Computed values

With DFT (r2SCAN), we obtain for Au$_{2}$CaGe [Cmcm, #63] a DOS at E$_{F}$ with SOC of 0.33 per eV per atom.